Simulation summary

Compound & Symmetry & Functional & Result \\
\hline
MoCr2Si6 & C222 & DFT-r2SCAN & rms displacement along one axis at 0 K (Mo) 0.028 Å; rms displacement along one axis at 0 K (Cr) 0.035 Å; rms displacement along one axis at 0 K (Si) 0.045 Å \\
CaY2O4 & Fd-3m & DFT-r2SCAN & rms displacement along one axis at 0 K (Ca) 0.047 Å; rms displacement along one axis at 0 K (Y) 0.035 Å; rms displacement along one axis at 0 K (O) 0.056 Å \\
In2Te5 & I4/m & r²SCAN+rVV10 & rms displacement along one axis at 0 K (In) 0.044 Å; rms displacement along one axis at 0 K (Te) 0.043 Å \\
Bi12SnO20 & I23 & DFT-r2SCAN & rms displacement along one axis at 0 K (Bi) 0.033 Å; rms displacement along one axis at 0 K (Sn) 0.035 Å; rms displacement along one axis at 0 K (O) 0.063 Å \\
sodalite-type Mg$_4$P$_6$N$_{12}$S & - & DFT-r2SCAN & rms displacement along one axis at 0 K (Mg) 0.052 Å; rms displacement along one axis at 0 K (P) 0.037 Å; rms displacement along one axis at 0 K (N) 0.051 Å; rms displacement along one axis at 0 K (S) 0.050 Å \\
LaLuO3 & Pnma & DFT-r2SCAN & rms displacement along one axis at 0 K (La) 0.034 Å; rms displacement along one axis at 0 K (Lu) 0.029 Å; rms displacement along one axis at 0 K (O) 0.060 Å \\
trigonal Ac$_2$O$_3$ (actinium(III) oxide) & P-3m1 & DFT-r2SCAN & rms displacement along one axis at 0 K (Ac) 0.030 Å; rms displacement along one axis at 0 K (O) 0.064 Å \\
low-temperature Al$_{11}$Mn$_4$ & - & DFT-r2SCAN & rms displacement along one axis at 0 K (Mn) 0.039 Å; rms displacement along one axis at 0 K (Al) 0.052 Å \\
Sm2MgGe2 & P4/mbm & DFT-r2SCAN & rms displacement along one axis at 0 K (Sm) 0.034 Å; rms displacement along one axis at 0 K (Mg) 0.061 Å; rms displacement along one axis at 0 K (Ge) 0.041 Å \\
triclinic KPrS$_2$O$_8$ & P-1 & DFT-r2SCAN & rms displacement along one axis at 0 K (K) 0.060 Å; rms displacement along one axis at 0 K (Pr) 0.035 Å; rms displacement along one axis at 0 K (S) 0.042 Å; rms displacement along one axis at 0 K (O) 0.062 Å \\
monoclinic Cu$_2$Ge$_3$O$_8$ & C2/m & DFT-r2SCAN & rms displacement along one axis at 0 K (Cu) 0.040 Å; rms displacement along one axis at 0 K (Ge) 0.034 Å; rms displacement along one axis at 0 K (O) 0.050 Å \\
B20 iron germanide & P2$_1$3 & DFT-r2SCAN & rms displacement along one axis at 0 K (Fe) 0.042 Å; rms displacement along one axis at 0 K (Ge) 0.040 Å \\
orthorhombic LaC$_6$N$_9$ (lanthanum dicyanamide) & Cmcm & DFT-r2SCAN & rms displacement along one axis at 0 K (La) 0.038 Å; rms displacement along one axis at 0 K (C) 0.068 Å; rms displacement along one axis at 0 K (N) 0.078 Å \\
tetragonal CeOCl (cerium oxychloride) & P4/nmm & r²SCAN+U & rms displacement along one axis at 0 K (Ce) 0.033 Å; rms displacement along one axis at 0 K (O) 0.056 Å; rms displacement along one axis at 0 K (Cl) 0.058 Å \\
tetragonal CuAgSr$_2$O$_4$ & P4/mmm & DFT-r2SCAN & rms displacement along one axis at 0 K (Ag) 0.038 Å; rms displacement along one axis at 0 K (Sr) 0.039 Å; rms displacement along one axis at 0 K (Cu) 0.038 Å; rms displacement along one axis at 0 K (O) 0.062 Å \\
Ba3Al2F12 & Pnnm & DFT-r2SCAN & rms displacement along one axis at 0 K (Ba) 0.038 Å; rms displacement along one axis at 0 K (Al) 0.045 Å; rms displacement along one axis at 0 K (F) 0.064 Å \\
Ba3BPS7 & Pnma & r²SCAN+rVV10 & rms displacement along one axis at 0 K (Ba) 0.042 Å; rms displacement along one axis at 0 K (B) 0.062 Å; rms displacement along one axis at 0 K (P) 0.048 Å; rms displacement along one axis at 0 K (S) 0.059 Å \\
tetragonal IrNi$_4$ & I4/m & DFT-r2SCAN & rms displacement along one axis at 0 K (Ni) 0.039 Å; rms displacement along one axis at 0 K (Ir) 0.028 Å \\
tetragonal Rh$_2$KAs$_2$ & I4/mmm & DFT-r2SCAN & rms displacement along one axis at 0 K (K) 0.064 Å; rms displacement along one axis at 0 K (Rh) 0.036 Å; rms displacement along one axis at 0 K (As) 0.040 Å \\
monoclinic GaTaO$_4$ (gallium tantalate) & C2/m & DFT-r2SCAN & rms displacement along one axis at 0 K (Ga) 0.037 Å; rms displacement along one axis at 0 K (Ta) 0.027 Å; rms displacement along one axis at 0 K (O) 0.056 Å \\
monoclinic Sc$_2$Se$_3$ (scandium(III) selenide) & C2/m & DFT-r2SCAN & rms displacement along one axis at 0 K (Sc) 0.048 Å; rms displacement along one axis at 0 K (Se) 0.042 Å \\
orthorhombic PtSr$_2$H$_6$ & Cmce & DFT-r2SCAN & rms displacement along one axis at 0 K (Sr) 0.043 Å; rms displacement along one axis at 0 K (Pt) 0.038 Å; rms displacement along one axis at 0 K (H) 0.144 Å \\
hexagonal Os$_3$Ba$_5$O$_{15}$Cl & P6$_3$cm & DFT-r2SCAN & rms displacement along one axis at 0 K (Ba) 0.039 Å; rms displacement along one axis at 0 K (Os) 0.031 Å; rms displacement along one axis at 0 K (Cl) 0.070 Å; rms displacement along one axis at 0 K (O) 0.064 Å \\
RuSb & Pnma & DFT-r2SCAN & rms displacement along one axis at 0 K (Ru) 0.036 Å; rms displacement along one axis at 0 K (Sb) 0.034 Å \\